{"formula": "PbFeZr2O6", "sg": "P4/mmm, #123", "xc": "DFT (LDA)", "net moment [μB/atom]": 0.40}
{"formula": "La2TiCoS6", "sg": "Fm-3m, #225", "xc": "DFT-HSE06", "remark": "doubtful", "net moment [μB/atom]": 0.10}
{"formula": "Ba3Mn2Se8", "sg": "R-3m", "xc": "DFT-PBEsol", "net moment [μB/atom]": 0.31}
{"formula": "KBa3V4O12", "sg": "Pmmm, #47", "xc": "PBE+U", "net moment [μB/atom]": 0.15}
{"formula": "Ba2TiRuO6", "sg": "P4/mmm, #123", "case": "-1.5% biaxial strain parallel to (001), zero out-of-plane strain", "xc": "DFT (LDA)", "remark": "doubtful", "net moment [μB/atom]": 0.00}
{"formula": "Sn2FeNbO6", "sg": "P4/mmm, #123", "xc": "HSE03", "net moment [μB/atom]": 0.50}
{"formula": "MnGeN2", "sg": "P3m1", "case": "+2% biaxial strain in the (0001) plane", "xc": "DFT-PBE", "remark": "not the ground state; doubtful", "net moment [μB/atom]": 0.79}
{"formula": "Fe3Mn6GeSi2", "sg": "P-3m1", "xc": "DFT-PBEsol", "net moment [μB/atom]": 0.54}
{"formula": "ScFeO3", "sg": "P4mm, #99", "xc": "PBE+U", "remark": "not the ground state", "net moment [μB/atom]": 1.00}
{"formula": "AlBiFe2O6", "sg": "R3", "xc": "DFT-PBEsol", "net moment [μB/atom]": 0.60}
{"formula": "Mn5Ge3", "sg": "P63/mcm", "case": "on the lattice of Mn5Si3", "xc": "DFT-PBE", "net moment [μB/atom]": 1.46, "observed": "unstrained Mn5Ge3 (hexagonal Mn5Si3 (D8_8) type, P63/mcm): saturation moment per atom 1.56 μB (earlier measurement)"}
{"formula": "Ti2NbWCo8", "sg": "Pmm2, #25", "xc": "DFT-r2SCAN", "remark": "doubtful", "net moment [μB/atom]": 0.94}
{"formula": "cubic NiO", "case": "ε_biax = -1.6% in the (110) plane", "xc": "DFT-PBEsol", "remark": "not the ground state", "net moment [μB/atom]": 0.77}
{"formula": "Au2CoIn", "sg": "P3m1", "xc": "DFT (LDA)", "net moment [μB/atom]": 0.35}
{"formula": "spinel CuCr2S4", "case": "initial structure: Fd-3m", "xc": "DFT-PBE", "net moment [μB/atom]": 0.72, "observed": "saturation moment per atom 0.654 μB (spinel, 4 K)"}
{"formula": "L12 TiCo3", "sg": "Pm-3m, #221", "case": "under 16 GPa", "xc": "PW91", "remark": "doubtful", "net moment [μB/atom]": 0.10}
{"formula": "TiV3O8", "sg": "P2/m", "case": "-1.5% biaxial strain in the (001) plane", "xc": "revPBE", "net moment [μB/atom]": 0.25}
{"formula": "WRu2Co3", "sg": "P3m1, #156", "xc": "DFT-PBE", "net moment [μB/atom]": 0.60}
{"formula": "titanite-type MnSi2O5", "case": "in the ferromagnetic phase", "xc": "DFT-PBEsol", "net moment [μB/atom]": 0.62}
{"formula": "V6Ni16Ge7", "sg": "Fm-3m, #225", "xc": "DFT-PBE", "net moment [μB/atom]": 0.32}
{"formula": "DyNiSb", "sg": "F-43m", "xc": "DFT (LDA)", "net moment [μB/atom]": 1.65}
{"formula": "FePO4-II", "case": "ε_biax = +2% in the (001) plane", "xc": "DFT-PBE", "net moment [μB/atom]": 0.81}
{"formula": "CrNBr", "sg": "Cmmm", "case": "at 6 GPa", "xc": "DFT-PBEsol", "net moment [μB/atom]": 0.59}
{"formula": "HfTa2TiO8", "sg": "Pm, #6", "case": "under 8 GPa", "xc": "DFT-PBEsol", "net moment [μB/atom]": 0.04}